When the reaction BH3(g) → BH2* + H* (dissociative adsorption; BH2 goes to the Ge atom and H to the Si atom) at the two atoms of one dimer (bare Si and bare Ge) on otherwise H-terminated Si(001)-(2×1) (surface supercell of 2.36 nm²) is calculated with ωB97M-V//r2SCAN+rVV10 (remark: not checked against measurements; other bonds change too), the reaction energy ΔE, separated reactants → product is -2.09 eV.